Calculated properties

Within HSE, Y2ScInAl8N12 (space group Cm, No. 8) (remark: doubtful: it includes the strain energy of another functional's geometry) is found to have an YScAl4N6–YInAl4N6 mixing energy (Cm endmembers as reference) of -1.682 meV/atom.